DFT results

r2SCAN gives an O atom (bonded to 1 In and 2 Ga; 3.42 Å from the defect) at an O vacancy (charge 0; the missing O was bonded to 1 In and 2 Zn; nearest metals Zn at 1.4 Å, In at 1.7 Å, Zn at 1.8 Å, In at 3.2 Å and Zn at 3.5 Å) in a-InGaZnO4 obtained at a quenching rate of 270 K ps⁻¹ (remark: not checked against measurements; a learned potential made the glass; the structure isn't a minimum in HSE06; with the core hole its sign may differ) an initial-state O 1s core-level binding energy shift relative to the O average in the defect-free film of 0.21 eV and an O 1s BE shift (initial state only, same atom, defective minus pristine) of -0.06 eV.